{"compound": "Cs2Ta3Ru2MoTe6", "space_group": "Pm", "method": "vdW-DF3-opt2", "volume [A^3/atom]": 29.0}
{"compound": "calcium peroxide", "space_group": "Pa-3", "method": "HSE06", "volume [A^3/atom]": 13.3}